Simulation summary

LDA gives ordered Sc0.25Ga0.75N [Pm] (remark: doubtful) a hole effective mass m_h* harmonically averaged over directions of 0.525 m_0. PBE+D3 predicts that elpasolite K2NaAlF6 (+1.5% biaxial strain in the (111) plane, other dimensions held) (remark: doubtful) has a hole effective mass m_h* harmonically averaged over directions of 4.165 m_0.